Calculated properties

DFT (PBE) predicts that PbSi3O8 (Cmmm) has an a-axis lattice constant of 6.115 angstrom, a unit cell dimension b of 6.410 angstrom, a c-axis length of 5.822 angstrom, a density of 6.103 g/cm3 and a mean nearest-neighbour distance of 1.832 angstrom.